mBEEF run on NbIrGa5 intermetallic [P4/mmm], cell parameters taken from ZrIrGa5 (remark: doubtful: the cell isn't fully relaxed) finished: theoretical energy gap = 0.00 eV
BEEF-vdW run on SrYMg4Pt2 intermetallic [Amm2], +1% strain applied along the [100] axis finished: theoretical energy gap = 0.00 eV
DFT-LDA run on sodium indium nickel fluoride Na2InNiF8 [P2/m] finished: theoretical energy gap = 0.44 eV
GGA-PBEsol run on Ta3Ru4Zn intermetallic [R-3m] finished: theoretical energy gap = 0.00 eV
TASK run on BTe [Fmm2], +2.25% shear, axes [010] and [100] finished: theoretical energy gap = 1.96 eV
r2SCAN meta-GGA run on Ge2Sb2Se5 [Cm], +0.5% strain applied along the [100] axis (remark: doubtful: the gap is so narrow that the bands may be crossed or inverted) finished: theoretical energy gap = 0.13 eV
HSE06 hybrid DFT run on BaNiBi2 intermetallic [Cmcm] finished: theoretical energy gap = 0.00 eV
DFT-LDA run on Ta5NbMo6 intermetallic [Immm], -4.5% isotropic strain within the (100) plane finished: theoretical energy gap = 0.00 eV
GGA-PBEsol run on Mn6PdPt3Ni4 intermetallic [P1] (remark: not the ground state) finished: theoretical energy gap = 0.00 eV
DFT-LDA run on Al2SbBi [P-4m2], cell parameters taken from Ga2SbBi finished: theoretical energy gap = 0.74 eV
r2SCAN0 run on HfSn3S6Se2 [P3m1] finished: theoretical energy gap = 2.06 eV
PBE0 run on hafnium tin selenide HfSnSe4 [P-3m1], -1% isotropic strain within the (0001) plane finished: theoretical energy gap = 1.73 eV
evGW@r2SCAN run on Pb2Mg2S3Se [R3m] finished: theoretical energy gap = 1.50 eV
HISS run on bcc Ar [Im-3m], at 2 GPa finished: theoretical energy gap = 11.50 eV [measured: Ar (solid, Fm-3m) at ambient pressure: band gap = 13.85 eV (exciton series limit, solidified gas, electron energy loss)]
GW (G0W0@r2SCAN) run on CsNbI5Cl [P1] finished: theoretical energy gap = 1.63 eV
r2SCAN meta-GGA run on Nb7C2N5 [Immm], Immm ordered phase, 29% dissimilar pairs finished: theoretical energy gap = 0.00 eV
r2SCAN meta-GGA run on Mn2Fe4PdNi5 intermetallic [Pmm2] (remark: doubtful: it relaxed to a cell whose proportions differ from the given one's by over 8%) finished: theoretical energy gap = 0.00 eV
GGA-PBEsol run on iron hafnium silicide FeHf2Si2 [P4/mbm] finished: theoretical energy gap = 0.00 eV
MS2 run on Cs3AsF6 [Fm-3m] finished: theoretical energy gap = 4.45 eV
r2SCANh run on Ga2Se2Te [I41md], biaxially strained by +1.5% in the (001) plane, cell otherwise fixed finished: theoretical energy gap = 2.67 eV
HSEsol run on Ta2Nb2CN3 [Cm], -3% strain applied along the [100] axis finished: theoretical energy gap = 0.00 eV
r2SCAN meta-GGA run on AlB4Sb3As2 [R3m], +2.25% [11-20] uniaxial strain, lateral dimensions fixed finished: theoretical energy gap = 0.00 eV
r2SCAN meta-GGA run on manganese boride Mn3B4 [Immm], -1.6% isotropic strain within the (100) plane finished: theoretical energy gap = 0.00 eV [measured: unstrained Mn3B4 (Immm): band gap = 0 eV (metallic, no gap)]
HSE06+D3 run on GeClF3 [Cmc21], at a pressure of 4 GPa finished: theoretical energy gap = 6.21 eV